Simulation summary

Within r²SCAN, an O atom (bonded to 2 Ga and 1 Zn; 3.12 Å from the defect) at an O vacancy (charge 0; the missing O was bonded to 1 In and 2 Ga; nearest metals Ga at 1.6 Å, In at 1.7 Å, Ga at 2.5 Å, Zn at 3.0 Å and Ga at 3.5 Å) in amorphous InGaZnO4 of low density (5.53 g/cm³) (remark: such values missed their lab check; a learned potential made the glass) is found to have a NQCC C_Q for ¹⁷O of 5.00 MHz and a quadrupole asymmetry parameter η of 0.78.